| compound | system | functional | remark | log10 of an upper bound on the reaction probability per collision (100 °C, high-pressure limit) | log10 of an upper bound on the reaction probability per collision (200 °C, high-pressure limit) | log10 of an upper bound on the reaction probability per collision (300 °C, high-pressure limit) | log10 of an upper bound on the reaction probability per collision (400 °C, high-pressure limit) |
|---|---|---|---|---|---|---|---|
| metathesis reaction TaH₃Br₂ + AlH₃ → TaH₄Br + AlH₂Br in the gas phase | - | collision-limit rate theory on ωB97M-V//ωB97X-D3(BJ) | not checked against measurements; no saddle was found, and the real rate may be far lower; the pair may be trapped as a complex | -4.5 | -3.3 | -2.6 | -2.0 |
| the gas-phase protolysis ScCp2Cl + CH3OH → Sc(CH3O)Cp2 + HCl | - | collision-limit rate theory on ωB97M-V//ωB97X-D3(BJ) | this method missed its lab check on rates; no saddle was found, and the real rate may be far lower | -8.5 | -7.0 | -6.0 | -5.3 |
| the gas-phase protolysis NbH3F2 + H2 → NbH4F + HF | - | collision-limit rate theory on ωB97M-V//ωB97X-D3(BJ) | this method missed its lab check on rates; no saddle was found, and the real rate may be far lower | -29.2 | -22.8 | -18.6 | -15.7 |
| the gas-phase ligand exchange YCp3 + Al(CH3)3 → Y(CH3)Cp2 + Al(CH3)2Cp | - | collision-limit rate theory on ωB97M-V//ωB97X-D3(BJ) | not checked against measurements; no saddle was found, and the real rate may be far lower | -14.2 | -10.7 | -8.4 | -6.8 |
| gas-phase ligand exchange Rh(hfac)(CO)2 + SiH3N(CH3)2 → Rh(N(CH3)2)(CO)2 + SiH3OC(CF3)(CHC(CF3)(O)) | hfac: hexafluoroacetylacetonate | collision-limit rate theory on ωB97M-V//ωB97X-D3(BJ) | not checked against measurements; no saddle was found, and the real rate may be far lower | -20.3 | -15.8 | -12.9 | -10.8 |